First-principles data

Compound, Space group, System, Functional, Remark, Result
tetragonal LaNi2S4, I41/a, ferromagnetic configuration, optB88-vdW, -, highest spin moment of any atom 0.283 Bohr magnetons
RbVS2O8, C2/m, on the lattice of KVS2O8, HSE06, -, net magnetic moment μ 0.17 μ_B/atom
tetragonal La4BiS7, P-4m2, -, HSE06, -, heat of formation -1.89 eV/atom
Zr3Ir2Cu, Cmmm, -, SevenNet-l3i5 (machine-learned potential), doubtful: it relaxed to a cell whose proportions differ from the given one's by over 8%, atomic volume 18.1 Å³ per atom
trigonal PtAg2CuAl4, P3m1, -, LDA, -, calculated band gap 0.00 eV
tetragonal IrRh6In, P4/mmm, "+3% [001] uniaxial strain, lateral dimensions fixed", WC, -, DOS within ~0.2 eV of E_F 0.965 states/eV per atom
cubic Ca2ZnWO6, Fm-3m, -, PBEsol, -, "calculated direct gap E_g,dir 2.846 eV"
monoclinic Mg2Sc2MnS6, C2/m, -, MACE-MPA-0 (machine-learned potential), -, softest optical mode frequency at q = 0 (negative if unstable) 59.79 cm-1